Computed values

crystal & symmetry & system & method & result \\
\hline
cubic BaGd & Pm3̄m & +2% (001) biaxial strain, out-of-plane dimension fixed & LDA & mean Fermi speed 1.300 10⁵ m/s; largest local spin magnetic moment μ_spin 6.817 μB; E(ε) − E(0) 3.680 meV per atom; mean in-plane normal stress in the tension-positive convention 0.739 GPa \\
cubic Ag & Fm3̄m & - & LDA+SOC & mean Fermi speed 13.84 10⁵ m/s \\